DFT results

Calculations on the C_O–W_Hf center in monoclinic hafnium(IV) oxide (P21/c, #14) (charge +1, spin 1/2, on the O site with 4 Hf at a mean 2.20 Å, about C1 symmetry, nucleus: Hf with 6 O at 2.03 to 2.23 Å and 1 C at 2.44 Å, 2.44 Å from the atom with the most spin) with HSE06 (remark: this charge is never the stable one) yield a net spin on the atom (in its Voronoi cell) of 0.048 electrons, a net s spin on the atom (in its PAW sphere) of 0.001 electrons, a net p spin on the atom (in its PAW sphere) of 0.004 electrons and a net d spin on the atom (in its PAW sphere) of 0.033 electrons.

Calculations on an Au substitutional complexed with vanadium in an interstitial position in elemental silicon (charge +1, spin 1/2, about C2v symmetry, nucleus: Si with 3 Si at 2.33 to 2.36 Å and 1 Au at 2.40 Å, 4.65 Å from the atom with the most spin, mean of 2 alike) with PBEsol on HSE06 geometries (remark: the ground state is unsure; may be spin-contaminated) yield a net spin on the atom (in its Voronoi cell) of -0.085 electrons.